First-principles data

formula, system, theory, remark, result
reaction cyclo[C(CH2CH3)CH2CH2CHCH]* → EtCpH* + H* on Ni(111), EtCpH: 1-ethylcyclopentadiene, optB88-vdW//rev-vdW-DF2, the same calculation in rev-vdW-DF2 missed its lab check, barrier height from the adsorbed reactant to the transition state 0.44 eV
CH₃Cl* → CH₃* + Cl* on Ni/Si-terminated NiSi(111), -, optB88-vdW//rev-vdW-DF2, the same calculation in rev-vdW-DF2 missed its lab check, "barrier height from the adsorbed reactant to the transition state 0.43 eV; Ea,app (from the gas-phase reactant) 0.01 eV"
Al(C₂H₅)Cl₂* dissociation into AlCl₂* and C₂H₅* on the Al/Co-terminated CoAl(110) surface, -, rev-vdW-DF2, this method missed its lab check, "barrier height from the adsorbed reactant to the transition state 0.46 eV; Ea,app (from the gas-phase reactant) -1.40 eV"
the reaction CH3NCH* → CH3NC* + H* on Mo(321), -, rev-vdW-DF2, this method missed its lab check, barrier height from the adsorbed reactant to the transition state 0.51 eV
"decomposition CHNH* → CNH* + H* over Si-terminated IrSi(011), indexed with b < a < c", -, r²SCAN+rVV10//rev-vdW-DF2, the same calculation in rev-vdW-DF2 missed its lab check, barrier height from the adsorbed reactant to the transition state 1.29 eV
CH₃CHC(O)CHCHC* → CH₂CHC(O)CHCHC* + H* on Rh(211), -, rev-vdW-DF2, this method missed its lab check, barrier height from the adsorbed reactant to the transition state 0.29 eV
CH₂CCH₂* → CH₂CCH* + H* on Ir(111), -, rev-vdW-DF2, this method missed its lab check, "barrier height from the adsorbed reactant to the transition state 0.41 eV; Ea,app (from the gas-phase reactant) -2.25 eV"
the reaction RuO4* → RuO3* + O* on Ru(0001) precovered with 11.8 Si per nm², 1.02 nm² cell, rev-vdW-DF2, "this method missed its lab check on clean surfaces' barriers; it may split as it lands; the layer has a lower arrangement that the search missed; the barrier may be too high, as the path starts above the reactants' lowest state; the saddle has no imaginary mode on a rigid slab; the surface itself rearranges; the layer rearranges into a lower form than its reference", barrier height from the adsorbed reactant to the transition state 0.39 eV
reaction Al(CH3CH(CH2)CH3)2(N(CH3)2)* → Al(CH3CH(CH2)CH3)2* + N(CH3)2* on Al-terminated γ-TiAl(110), -, RPBE//rev-vdW-DF2, -, "barrier height from the adsorbed reactant to the transition state 0.59 eV; Ea,app (from the gas-phase reactant) 0.35 eV"
SiIOH* → OH* + SiI* on Ru/Si-terminated RuSi(110) with the CsCl structure, -, rev-vdW-DF2, this method missed its lab check; the saddle has no imaginary mode on a rigid slab, barrier height from the adsorbed reactant to the transition state 0.95 eV
bond scission of adsorbed SiH₃SiH₂ that gives SiH₃* and SiH₂* on Si-terminated C54-type TiSi₂(111), -, optB88-vdW//rev-vdW-DF2, the same calculation in rev-vdW-DF2 missed its lab check, barrier height from the adsorbed reactant to the transition state 0.25 eV
elementary step CHNH* → CNH* + H* on the Si-terminated (011) surface of MnP-type RhSi (axes b < a < c), -, optB88-vdW//rev-vdW-DF2, the same calculation in rev-vdW-DF2 missed its lab check, barrier height from the adsorbed reactant to the transition state 1.24 eV